Simulation summary

According to r²SCAN+rVV10, the tetragonal La2ThSi2 (001) surface (P4/mbm) has a specific surface energy of 1.31 J/m².

At the r2SCAN level, the (201) surface of HfZr2 (Cm) shows a specific surface energy of 2.09 J/m².